Formula & Space group & Theory & Remark & Second-harmonic generation coefficient d33 [pm/V] & Second-harmonic generation coefficient d11 [pm/V] & Second-harmonic generation coefficient d12 [pm/V] & Second-harmonic generation coefficient d32 [pm/V] & Second-harmonic generation coefficient d31 [pm/V] & Second-harmonic generation coefficient d13 [pm/V] \\
\hline
monoclinic Cd1 S3 Zn2 & Cc, #9 & r2SCAN meta-GGA & signs depend on the cell's orientation & 13.2 & -9.97 & 9.78 & -6.98 & -6.88 & 0.23 \\